When manganese substituting for gallium adjacent to a nitrogen self-interstitial (Mn_Ga–N_i) in wurtzite GaN (charge -1, spin 2, about Cs symmetry, nucleus: Mn with 5 N at 1.92 to 2.12 Å, part of the defect and with the most spin) is calculated with HSE06 hybrid DFT (remark: transition-metal guests' couplings missed their lab check; the orbital term is left out, and may be large), the isotropic part of the manganese-55 hyperfine interaction is -106 MHz and the ⁵⁵Mn anisotropic hyperfine coupling b (A∥ = a + 2b) is 20.7 MHz.